First-principles data

- BaSbCl [Cc, #9], (0 1 0)-oriented surface, 5.3 Å thick: HSE06 (remark: doubtful: the cells may differ in a second way, such as a distortion that only some of them made, so their differences needn't come from the stated change) calculated smallest direct gap 0.529 eV
- ZrSiC2 [P63mc], (10-10) surface, 8.6 Å film: HSE06@PBE calculated smallest direct gap 1.002 eV